{"formula": "Cu2Au5Ga2", "sg": "C2/m", "xc": "DFT (r2SCAN)", "elastic constant C46 [GPa]": 12.1}
{"formula": "monoclinic Na2YScTe4", "sg": "P2/m, No. 10", "xc": "r2SCAN+rVV10", "occupied Te 5p band centre relative to the VBM [eV]": -2.05}
{"formula": "orthorhombic BaRhP", "sg": "Cmce, No. 64", "xc": "DFT (r2SCAN)", "formation energy from the elements [eV atom⁻¹]": -1.13}
{"formula": "Ru", "sg": "R-3m", "xc": "DFT (r2SCAN)", "modulus of elasticity in shear [GPa]": 199, "modulus of elasticity [GPa]": 498, "Poisson's ratio σ": 0.25, "density ρ [g/cc]": 12.4, "incompressibility K [GPa]": 336, "universal anisotropy": 0.17, "lab value": "Ru (P63/mmc): shear modulus = 172 GPa, bulk modulus = 320.8 GPa (300 K); Ru (close-packed hexagonal, P63/mmc): density = 12.37 g/cm³ (298 K); Ru (hcp, P63/mmc): Young's modulus = 432 GPa, Poisson's ratio = 0.25 (298 K, annealed)"}
{"formula": "orthorhombic Lu6Co2Ga", "sg": "Immm, No. 71", "xc": "DFT (r2SCAN)", "average net Bader charge per Lu atom [e]": 1.02, "average net Bader charge per Co atom [e]": -2.01, "average net Bader charge per Ga atom [e]": -2.12}
{"formula": "rhombohedral AgNO3", "sg": "R3c, No. 161", "xc": "DFT (r2SCAN)", "bulk/shear modulus ratio": 4.11, "longitudinal sound velocity [km/s]": 3.09, "shear-wave speed c_s [km/s]": 1.33, "mean sound velocity v_m [km/s]": 1.50, "Debye temperature (Θ_D) [K]": 192, "lower limit of lattice thermal conductivity [W/m-K]": 0.59}
{"formula": "trigonal K3Ag2CeBr9", "sg": "P-3m1, No. 164", "xc": "r2SCAN + spin-orbit coupling", "r2SCAN gap with SOC [eV]": 0.18}
{"formula": "monoclinic ScPd4Sb", "sg": "C2/m, No. 12", "xc": "DFT (r2SCAN)", "elastic constant C44 [GPa]": 48.0, "elastic constant C55 [GPa]": 10.8, "elastic constant C66 [GPa]": 48.3, "elastic constant C15 [GPa]": 9.1, "elastic constant C25 [GPa]": -10.7, "elastic constant C35 [GPa]": -8.7}
{"formula": "monoclinic ordered BI2Br", "sg": "Pm, No. 6", "xc": "r2SCAN+rVV10", "formation energy relative to the convex hull [meV atom⁻¹]": 8, "energy of cohesion [eV atom⁻¹]": 2.90, "density ρ [g/cc]": 3.97, "formation enthalpy with spin-orbit coupling [eV atom⁻¹]": -0.212}
{"formula": "monoclinic TiVWMo3", "sg": "P21/m, No. 11", "xc": "DFT (r2SCAN)", "average volume per atom [Å³/atom]": 15.3}
{"formula": "monoclinic Au2AlSn", "sg": "P21/m, No. 11", "xc": "DFT (r2SCAN)", "⟨V_Bader⟩(Au) [Å^3]": 24.7, "⟨V_Bader⟩(Al) [Å^3]": 7.5, "⟨V_Bader⟩(Sn) [Å^3]": 20.7}
{"formula": "YAu2Si", "sg": "Pnma", "xc": "DFT (r2SCAN)", "modulus of elasticity in shear [GPa]": 52.0, "modulus of elasticity [GPa]": 136, "Poisson's ratio σ": 0.31, "density ρ [g/cc]": 11.2, "incompressibility K [GPa]": 121, "universal anisotropy": 0.10}
{"formula": "LaGaZrO5", "sg": "C2/c", "xc": "DFT (r2SCAN)", "formation energy relative to the convex hull [meV atom⁻¹]": 33, "energy of cohesion [eV atom⁻¹]": 6.57, "density ρ [g/cc]": 5.63}
{"formula": "monoclinic MnInCl6", "sg": "C2, No. 5", "xc": "r2SCAN+U+rVV10", "Mn 3d electron count per atom (filled states)": 5.1, "occupied Mn 3d band centre relative to the VBM [eV]": -3.93, "In 5s electron count per atom (filled states)": 0.8, "occupied In 5s band centre relative to the VBM [eV]": -6.89, "In 5p electron count per atom (filled states)": 1.4, "Cl 3p electron count per atom (filled states)": 5.4}
{"formula": "Ti15TaO32", "sg": "P-4m2", "xc": "hybrid DFT (HSE06)", "calculated VBM–CBM gap [eV]": 0.00}
{"formula": "InPaGe2O8", "sg": "I-4m2", "xc": "DFT (r2SCAN)", "formation energy from the elements [eV atom⁻¹]": -2.37}
{"formula": "YMg2Al", "sg": "F-43m", "xc": "DFT (r2SCAN)", "Y 4d electron count per atom (filled states)": 2.8, "occupied Y 4d band centre relative to E_F [eV]": -2.12, "Al 3p electron count per atom (filled states)": 3.0, "occupied Al 3p band centre relative to E_F [eV]": -2.55}
{"formula": "cubic Gd3ZrO", "sg": "Pm-3m, No. 221", "xc": "DFT (r2SCAN)", "real part ε_1 of the complex permittivity for 633 nm light": -3.0, "imaginary part of the dielectric constant at a wavelength of 633 nm": 18}
{"formula": "Cu3Au2Zn4", "sg": "C2/m", "xc": "DFT (r2SCAN)", "bulk modulus [GPa]": 137}
{"formula": "orthorhombic AuInS2", "sg": "Ibam, No. 72", "xc": "r2SCAN + spin-orbit coupling", "spin splitting of the valence band [meV]": 0.00, "α (VB spin splitting) [eV Å]": 0.00, "conduction-band spin splitting [meV]": 0.00, "conduction-band spin-splitting coefficient α [eV Å]": 0.00}
{"formula": "monoclinic La6CoGa3", "sg": "P21/c, No. 14", "xc": "DFT (r2SCAN)", "Ga 4s electron count per atom (filled states)": 1.2, "occupied Ga 4s band centre relative to E_F [eV]": -5.64, "Ga 4p electron count per atom (filled states)": 2.1, "occupied Ga 4p band centre relative to E_F [eV]": -1.14}
{"formula": "tetragonal Ti2FePtSb2", "sg": "I-42d, No. 122", "xc": "DFT (r2SCAN)", "bulk/shear modulus ratio": 2.26, "longitudinal sound velocity [km/s]": 5.25, "shear-wave speed c_s [km/s]": 2.77, "mean sound velocity v_m [km/s]": 3.10, "Debye temperature (Θ_D) [K]": 350, "lower limit of lattice thermal conductivity [W/m-K]": 0.86}
{"formula": "hexagonal La10Sn3As3", "sg": "P-62m, No. 189", "xc": "DFT (r2SCAN)", "calculated energy gap including spin-orbit interaction [eV]": 0.00}
{"formula": "monoclinic ordered Sn0.625Ge0.375Br2", "sg": "Cm, No. 8", "xc": "r2SCAN+rVV10", "calculated VBM–CBM gap [eV]": 2.54}
{"formula": "rhombohedral Na4GaNp3S8", "sg": "R-3m, No. 166", "xc": "DFT (r2SCAN)", "density of states at the Fermi energy including spin-orbit interaction [per eV per atom]": 0.34}
{"formula": "rhombohedral Rb2Ba(CO3)2", "sg": "R-3m, No. 166", "xc": "DFT (r2SCAN)", "formation energy from the elements [eV atom⁻¹]": -2.12}
{"formula": "La7As5Te", "sg": "Cmcm", "xc": "r2SCAN+rVV10", "⟨V_Bader⟩(La) [Å^3]": 25.7, "⟨V_Bader⟩(As) [Å^3]": 35.5, "⟨V_Bader⟩(Te) [Å^3]": 46.6}
{"formula": "monoclinic Li4CuOsO6", "sg": "C2, No. 5", "xc": "hybrid DFT (HSE06)", "calculated VBM–CBM gap [eV]": 1.28}
{"formula": "hexagonal UCoSn", "sg": "P-62m, No. 189", "xc": "DFT (r2SCAN)", "modulus of elasticity in shear [GPa]": 57.1, "modulus of elasticity [GPa]": 146, "Poisson's ratio σ": 0.28, "density ρ [g/cc]": 11.7, "incompressibility K [GPa]": 108, "universal anisotropy": 0.15}
{"formula": "tetragonal CuInI4", "sg": "I-4, No. 82", "xc": "r2SCAN+rVV10", "formation energy from the elements [eV atom⁻¹]": -0.47}
{"formula": "CaBi2NiO6", "sg": "P21/c", "xc": "r2SCAN+U", "electron density-of-states effective mass [m_e]": 1.2, "effective conduction band density of states (300 K) [per cm³]": 3.1e+19, "energy difference between the first and second conduction bands [eV]": 0.00, "hole effective mass [m_e]": 3.1, "valence-band density-of-states effective mass [m_e]": 8.1, "N_V (300 K) [per cm³]": 5.8e+20}
{"formula": "C4H6N8O4", "sg": "Fdd2", "xc": "r2SCAN+rVV10 shifted to the HSE06 gap", "index of refraction along a at a wavelength of 589 nm": 1.83, "n_b(589 nm)": 1.97, "refractive index n_c at 589 nm": 1.70}